Simulation summary

compound  symmetry  case  method  enthalpy of formation [eV atom⁻¹]  lab value
orthorhombic HfMn6Ir6  No. 65  -  DFT (r2SCAN)  -0.5  -
tetragonal KPt2B2  No. 139  -  DFT (r2SCAN)  -0.1  -
monoclinic BeB11C3  No. 8  -  DFT (r2SCAN)  -0.1  -
K3Cr4F12  R-3m  -  r²SCAN+U  -2.9  -
monoclinic BiTeClO2(TeO3)  No. 8  -  r²SCAN+rVV10  -1.2  -
monoclinic PTeO3F3  No. 9  -  DFT (r2SCAN)  -2.1  -
orthorhombic InSnI3  No. 63  -  DFT (r2SCAN)  -0.5  -
triclinic ZrCCl8  No. 2  spin-paired calculation  r²SCAN+rVV10  -1.2  -
tetragonal ThFeB  No. 109  -  DFT (r2SCAN)  -0.1  -
monoclinic Li2CuO2(O2)  No. 10  -  DFT-PBE  -1.0  -
Nb(BF4)F4  P-421m  -  DFT (r2SCAN)  -3.2  -
brezinaite (Cr3S4)  No. 12  -  r²SCAN+rVV10  -1.0  formation enthalpy = -599.2 kJ/mol (brezinaite, 298.15 K)
monoclinic Cu2Ga4Te7  No. 5  -  DFT (r2SCAN)  -0.4  -
rhombohedral W2Re2C3  No. 166  -  DFT (r2SCAN)  -0.1  -
trigonal LuY2P3  No. 164  -  DFT (r2SCAN)  -1.8  -
Tl2Mn2OF5  I4mm  -  r²SCAN+U  -2.3  -